formula & space group & case & method & remark & result \\
\hline
TiIrGe & F-43m & - & MN12-L & - & D(E) averaged from about 0.4 eV below to about 0.4 eV above E$_F$ 1.069 states/eV per atom \\
Mn$_4$Pd$_3$Pt & I4/mmm & [100] axis strained uniaxially by -3.6% & hybrid DFT (HSE06) & - & D(E) averaged from about 0.4 eV below to about 0.4 eV above E$_F$ 0.261 states/eV per atom; maximum spin magnetic moment on a single atom 4.463 Bohr magnetons; uniaxial normal stress (compression negative) -4.894 GPa \\
Rh$_4$Zr$_4$Zn$_3$Mg & I4mm & - & r2SCAN+rVV10 & - & D(E) averaged from about 0.4 eV below to about 0.4 eV above E$_F$ 0.581 states/eV per atom; energy relative to the composition-weighted average of MgZrRh and ZnZrRh in their P4/nmm forms 0.160 meV per atom \\
CoFe$_5$Te$_6$ & R$\bar{3}$ & - & DFT (r2SCAN) & doubtful: the run may have ended in a false, metastable or unconverged electronic or spin state & D(E) averaged from about 0.4 eV below to about 0.4 eV above E$_F$ 0.856 states/eV per atom; spin polarisation in the vicinity of the Fermi level -44.30 %; maximum zone-centre vibrational frequency of the computational cell 183.1 cm^-1 \\
SnMgCd & P4/nmm & - & optB86b-vdW & - & D(E) averaged from about 0.4 eV below to about 0.4 eV above E$_F$ 0.381 states/eV per atom \\
PtSnHf$_2$Se$_8$ & P2/m & - & optB86b-vdW & - & D(E) averaged from about 0.4 eV below to about 0.4 eV above E$_F$ 0.271 states/eV per atom \\
NiPdAg$_3$ & P2/m & - & DFT (LDA) & - & D(E) averaged from about 0.4 eV below to about 0.4 eV above E$_F$ 0.760 states/eV per atom; maximum spin magnetic moment on a single atom 0.001 Bohr magnetons \\
Ir5Ag & P4/mmm & - & DFT (r2SCAN) & - & D(E) averaged from about 0.4 eV below to about 0.4 eV above E$_F$ 0.883 states/eV per atom; maximum zone-centre vibrational frequency of the computational cell 203.4 cm^-1 \\